Calculated properties

DFT-r2SCAN gives LaS$_{3}$Y (Pnma, no. 62) (T/K = 300) a median group velocity v$_{g}$ of the heat carriers in the most thermally resistive direction of 2.1 km s⁻¹ and a median lifetime of heat-carrying phonons along the direction of lowest thermal conductivity of 9.7 ps.